Formula & Symmetry & Case & Theory & Remark & Result \\
\hline
rutile TiO2 & - & (100) film at +3% biaxial strain, space group Pnn2, the ideal rutile cell's axes, single domain at 0 K and fixed strain & r²SCAN+rVV10 with PBEsol's Born charges and ε∞ & this method missed its lab check; the cell is polar, so this may be a frozen ferroelectric's response; undoped rutile TiO2 comes out much too soft & average static permittivity ⟨ε$_s$⟩ 172; static out-of-plane permittivity 138; a-axis static dielectric constant 138; ε$_b$(0) 249; static permittivity parallel to the c axis 128 \\
neutral Sb atom interacting with a neutral La atom in vacuum & - & lowest state identified, spin-unrestricted SCF & scalar-relativistic Hartree-Fock & unlike r2SCAN's & net number of unpaired electrons at 0.6 Å 4; net number of unpaired electrons at 0.8 Å 6; net number of unpaired electrons at 2.2 Å 2; net number of unpaired electrons at 2.4 Å 2 \\
hydroxyl-terminated α-Al$_2$O$_3$(0001) (15.3 μ-OH/nm²) & - & band of the O-H stretch of hydrogen-bonded OH bonded to two Al (the lower in wavenumber of 2 such; one mode per cell) at the reacting site after the step O-H* + MoCl5 → O-MoCl4* + HCl, 1.4 nm² surface cell & DFT-PBEsol & not checked against measurements; the product may have lower forms & infrared band strength per cell for out-of-plane polarisation 1.5 km/mol \\
wz-GaN with a cation-site Lu concentration of 33.3% & - & (0001) film, ε$_{xx}$ = ε$_{yy}$ = -1%, single SQS cell (Ga$_{32}$Lu$_{16}$N$_{48}$) & r²SCAN+rVV10 & - & mean Z*$_⊥$(Ga), perpendicular to c 2.70 e; average Born effective charge of Ga along the c axis 2.80 e; mean Z*$_⊥$(Lu), perpendicular to c 2.85 e; average Born effective charge of Lu along the c axis 3.12 e; mean Z*$_⊥$(N), perpendicular to c -2.75 e; average Born effective charge of N along the c axis -2.91 e \\
gaseous AlMe3(SMe2) & - & name: (dimethyl sulfide)trimethylaluminium & ωB97M-V//ωB97X-D3(BJ) & - & C 2p contribution to the orbital from which the electron is removed in vertical ionisation 77 %; Al 3p contribution to the orbital from which the electron is removed in vertical ionisation 9 %; H 1s contribution to the orbital from which the electron is removed in vertical ionisation 6 %; C 2s contribution to the orbital from which the electron is removed in vertical ionisation 6 %; √⟨r²⟩ of the orbital emptied upon vertical ionization 2.0 Å \\
zinc telluride & - & $\mathrm{Y_{Zn}}$ center & G0W0@r²SCAN + r²SCAN+rVV10 relaxation energies & the carriers may be the host's own; spin-orbit coupling matters here, and is left out; less sure for a partly filled d or f shell; not converged with the cell's size; not checked against measurements & transition level (+1/−1) above E$_v$ 2.33 eV \\
amorphous HfO$_2$ with 6.7 OH per 100 Å² of surface & - & full inhibitor layer of butanethiol (bound by BuSH + OH* → C4H9S* + H2O), A = 1.19 nm², θ = 3.3 molecules nm⁻² & HSE06-D3(BJ)//r²SCAN+rVV10 & r2SCAN+rVV10 missed its lab check on layers' densities and losses; one patch of a glass that a learned potential made & mean ΔE$_{rxn}$ per molecule -0.39 eV; ΔE$_{rxn}$ for re-adsorbing the most weakly bound molecule -0.31 eV \\
tantalum trialuminide & #139 & D0_22-ordered, no deviation from stoichiometry & RPBE + transition-state theory with r²SCAN vibrations & the same calculation in r2SCAN missed its lab check on diffusion in compounds; a lower path may exist & Arrhenius activation energy of the basal-plane mass-transport diffusion coefficient of Ta (not the tracer coefficient) at 300 °C 3.60 eV; lg(D$_{⊥c}$/(cm²/s)) of Ta, net-transport non-tracer diffusivity, T = 100 °C -49.3; lg(D$_{⊥c}$/(cm²/s)) of Ta, net-transport non-tracer diffusivity, T = 300 °C -32.3; lg(D$_{⊥c}$/(cm²/s)) of Ta, net-transport non-tracer diffusivity, T = 400 °C -27.6 \\
a-InGaZnO$_4$ at a low density of 5.53 g/cm³ & - & Ga atom (bonded to 4 O; 3.56 Å from the defect) at interstitial H (charge -1; as H on metal; nearest metals Zn at 1.6 Å, Zn at 1.7 Å, Zn at 2.9 Å, Zn at 3.1 Å and In at 3.3 Å) & LAK on r²SCAN geometries & such values missed their lab check; a learned potential made the glass; usually not the lowest form at this charge & ⁷¹Ga quadrupolar coupling constant C_Q 19.0 MHz \\
bare Mo(110) & - & Si atom (bonded to H, and to 3 Mo of the surface) of intact adsorbed Si2H6, coverage 0.89 per nm² & RPBE ΔSCF on r²SCAN+rVV10 geometries & its lab check passed, but had no case like this; partly dissociated, with a bond stretched by over 18%; at best metastable, as a reacted form is lower & Si 2p3/2 core-electron binding energy (CEBE) from E$_F$ on a scale anchored to one measured line 99.92 eV \\
gas-phase reaction Ru(tmm)(CO)2 + Si(CH3)(OSiH3)3 → Ru(Si(OSiH3)3)(CH3)(tmm)(CO)2 & - & second reactant: a molecular model of a methyl; surface modeled: a low-k organosilicate; tmm: trimethylenemethane & PBE0-D3(BJ)//ωB97X-D3(BJ) & not checked against measurements & enthalpy barrier at 298 K with respect to the free reactants on the singlet potential energy surface 25.7 kJ mol⁻¹ \\
Cu$_2$O(100) with 5.6 bridging OH/nm² (model of native copper oxide) & - & RuO4 adsorbed, surface cell area 1.43 nm² & transition-state theory on rev-vdW-DF2//r²SCAN+rVV10 & not checked against measurements; an electron probably moves on adsorption; its electronic state is in doubt & Arrhenius desorption activation energy of the intact molecule at 250 °C 1.41 eV; log10 of the rate constant for non-dissociative desorption in s⁻¹ at 150 °C -0.8; log10 of the rate constant for non-dissociative desorption in s⁻¹ at 250 °C 2.4; log10 of the rate constant for non-dissociative desorption in s⁻¹ at 350 °C 4.6; log10 of the rate constant for non-dissociative desorption in s⁻¹ at 450 °C 6.1 \\
the reaction RhCp(CO)2* → Rh(CO)2* + (Cp)* on Si-terminated MnP-type RhSi(011) (axes b < a < c) & - & - & RPBE//rev-vdW-DF2 & the saddle is mainly another motion than the bond's breaking & activation energy from the adsorbed reactant 0.56 eV; energy of the activated complex relative to the reactant in the gas phase 0.11 eV \\
the gas-phase dissociative electron attachment e⁻ + SnEt2Cl2 → SnEt2Cl + Cl⁻ & - & - & PBE0-D3(BJ)//ωB97X-D3(BJ) & not checked against measurements & thermochemical reaction threshold ΔE(0 K) 0.50 eV \\
amorphous In-Ga-Zn oxide (In:Ga:Zn = 1:3:6) & - & O atom (bonded to 2 In and 1 Zn; 3.17 Å from the defect) at an O vacancy (charge +2; the missing O was bonded to 1 Ga and 3 Zn; nearest metals Zn at 2.2 Å, Ga at 2.5 Å, Zn at 2.6 Å, Zn at 2.7 Å and Zn at 3.4 Å) & LAK on r²SCAN geometries & such values missed their lab check; a learned potential made the glass & C_Q(¹⁷O) 5.03 MHz \\
the reaction CH3CH2C(O)CCHCHCH* + O* → CH3CH2C(O)CCHCHC* + OH* on Co(0001) & - & - & harmonic transition-state theory on optB88-vdW//rev-vdW-DF2 & the same calculation in rev-vdW-DF2 missed its lab check on barriers & log10(k$_f$/s⁻¹) at 200 °C, per site at unit coverages 1.1; log10(k$_f$/s⁻¹) at 300 °C, per site at unit coverages 3.2; log10(k$_f$/s⁻¹) at 400 °C, per site at unit coverages 4.7; log10 of the reverse reaction rate per site in s⁻¹ at unit coverages and 300 °C 4.9 \\
substitutional Cu at a site 2.3 Å below the Pt(111) surface & - & - & r²SCAN+rVV10 on rescaled rev-vdW-DF2 geometries & the same calculation in rev-vdW-DF2 missed its lab check on pure metals & substitutional energy of Cu at the Pt site (μ_Cu and μ_Pt from the pure solids) -0.68 eV; segregation energy E$_{seg}$ with respect to the same type of site at a depth of 4.6 Å (negative if this site is favoured) -0.06 eV \\
vitreous Si$_2$N$_2$O & - & reaction Si-N + HF → Si-F + H-N of one molecule with one Si-N bond, at one 1.75 Å bond picked as typical, with the attacked Si bonded to 2 O and 2 N, and the leaving N to 3 Si at angles of 131° and 132° to the bond, before the molecule comes & r²SCAN+rVV10 & a learned potential made the glass & QTAIM charge of the attacked Si center 3.18 e; Bader charge on the leaving N atom -2.27 e \\
gas-phase reaction Si2H6 → SiH3SiH2 + H & - & - & a collision-limit estimate on CCSD(T)//PBE0-D3(BJ) with Lindemann falloff & not checked against measurements & lg(k$_{upper}$ / s⁻¹) at 300 °C, 100 Pa of N$_2$ -16.3 \\
gas-phase reaction ReBr(CO)5 → ReBr(CO)4 + CO & - & - & CCSD(T)//PBE0-D3(BJ) & not checked against measurements & bond strength as the dissociation enthalpy at T = 298 K 124.5 kJ mol⁻¹ \\
polar orthorhombic (Pca21) ZrO2 with Sr on 6.25% of the cation sites and compensating vacancies on 3.12% of the O sites, with the dopants filling adjacent cation planes in turn, normal to the polar phase's c axis & - & stress-free, Zr30Sr2O62 cell & DFT-PBEsol & - & average low-frequency dielectric constant at constant strain 28.9; static dielectric tensor component ε$_{11}$ at fixed strain, with 1 along the long axis a 24.3; ε$_{22}$(0), electronic plus ionic, at fixed strain 28.8; static dielectric constant along the polar c axis at fixed strain 33.6 \\
gas-phase dissociative electron attachment e⁻ + Si(NHtBu)2 → Si(NHtBu) + NHtBu⁻ & - & - & PBE0-D3(BJ)//ωB97X-D3(BJ) & not checked against measurements & thermochemical reaction threshold ΔE(0 K) 3.20 eV \\
bare (100) face of TiN & - & RuO4 adsorbed on a full inhibitor layer of ethanol (bound by EtOH → C2H5O* + ½ H2; 6.7 per nm²), surface cell area 1.78 nm² & r²SCAN+rVV10 & its electronic state is in doubt; the adsorbed precursor is ionized, so this holds only at about one per cell & shortest O–H distance between the molecule and an inhibitor (O in the molecule, H in the inhibitor) 2.35 Å; Δz of the precursor's Ru from the undisturbed layer's top heavy atom, positive above it 2.4 Å; Bader net charge of the adsorbate -0.59 e \\
Si(OEt)4 adsorbed on Si(100)-(2×1), with one Cl on each dimer atom & - & coverage 0.85 per nm², intact & ωB97M-V//r²SCAN+rVV10 & not checked against measurements & adsorption energy, negative when adsorption is favourable -0.66 eV \\
the fcc Ir(111) / Mo-terminated A15 Mo3Al(001) junction & - & listed from the bottom up, matched at 15:4 surface cells, strained by up to 1.5%, each crystal's close-packed rows turned from the last one's by 14° & DFT-r2SCAN & an idealized interface & bottom Ir net Bader charge per unit interface area -8.7 e/nm²; net Bader charge per unit area on the top Mo$_3$Al 8.7 e/nm² \\
wurtzite AlN & P63mc & vacancy of N, charge +2, spin 1/2, about C3v symmetry, nucleus: Al with 3 N at 1.83 to 1.84 Å, with the most spin, mean of 3 alike & DFT-HSE06 & - & quadrupole coupling constant C$_Q$(²⁷Al) 24.3 MHz; quadrupolar asymmetry parameter η$_Q$ 0.11; ∫(ρ↑ − ρ↓) dV over the atom's Voronoi cell 0.201 electrons; N$_s$↑ − N$_s$↓ in the atom's PAW sphere 0.006 electrons; atomic p spin population ρ$_p$ (PAW sphere) 0.026 electrons; integrated d spin density inside the atomic PAW sphere 0.007 electrons \\
gas-phase reaction MoO(NMe2)4 → MoO(NMe2)3 + NMe2 & - & - & PBE0-D3(BJ) & not checked against measurements & bond strength as the dissociation enthalpy at T = 298 K 131.3 kJ mol⁻¹; reaction entropy ΔS$_r$ (298 K, 1 bar) 201 J/(mol K) \\
a-In-Ga-O (cation ratio In:Ga = 1:1) & - & hydroxyl's H at interstitial H (charge -1; with two electrons trapped on metals) & DFT-r2SCAN & such values missed their lab check, which had only other elements; a learned potential made the glass; some sites may ionize in a larger cell; some sites aren't minima in HSE06; most sites include a lasting rearrangement of the glass; most sites are probably less stable than at charge +1 & absolute ²H quadrupole coupling constant C_Q, averaged over the 3 sites where the attached O is coordinated by 1 In and 1 Ga 0.247 MHz; absolute ²H quadrupole coupling constant C_Q, averaged over the 3 sites where the attached O is coordinated by 1 In and 2 Ga 0.213 MHz \\
Cl substituting for Si at the coincidence interface of tetragonal MoSi2(110) with Ti(0001) & - & one solute atom per 0.71 nm², matched at 4:9 surface cells, rotated by 0.1°, Ti strained by 2.8% and 2.5% & DFT-PBEsol & not checked against measurements; an idealized interface, with no sites tried inside the Ti; a lower structure may exist; a lower, rearranged form isn't counted & min E$_{seg}$ vs. substitutional solute in bulk MoSi$_2$ (E$_{seg}$ < 0: segregation favored) -1.76 eV \\
an extra Li atom in amorphous Zn2SiO4 & - & charge +1, mean over cells & DD-PBE0 on r²SCAN geometries & not checked against measurements; a learned potential made the glass; a lower path may be missing & migration barrier over 10 Å from the lowest-energy site 1.17 eV \\
α-cristobalite SiO2(101) with 4.9 single silanols per nm² & - & etch step (*O)2SiF2 + HF(g) + H2O(g) → (*O)SiF3 + *OH + H2O(g) (HF breaking the Si-O back bond, with H2O as the proton's relay; once the site has reacted with 1 HF), 1.63 nm² cell & r²SCAN+rVV10 & not checked against measurements & total co-adsorption energy of the two molecules in the initial state, negative for binding -1.32 eV; E$_{rxn}$, isolated reactants to isolated products -0.43 eV; energy of reaction at the most favorable site found, from isolated reactants to desorbed products -0.50 eV; reaction energy from the separated reactants to the adsorbed products, before desorption -1.08 eV; energy of the desorbed gaseous product relative to its adsorbed state 0.65 eV \\
WF$_6$ on the bare tungsten (110) surface & - & non-dissociative adsorption, θ = 0.88 nm⁻² & rev-vdW-DF2 & at best metastable, as a reacted form is lower in r2SCAN+rVV10 & shortest adsorbate–surface F–W distance 2.11 Å \\